Calculated properties

Formula	Case	Theory	Remark	ε(+2/+1) − E_VBM, In₀.₅Ga₀.₅As [eV]	ε(+1/0) − E_VBM, In₀.₅Ga₀.₅As [eV]
Ga dangling bond (backed by two As and one O) with Si in place of the Ga near the interface of Al2O3 on cation-terminated In0.5Ga0.5As(001)	0.3 Å into In₀.₅Ga₀.₅As from its cation-terminated (001) underside, which forms interface 2 with Al₂O₃	TASK	one site in one model; the same calculation in HSE06 missed its lab check	0.14	0.66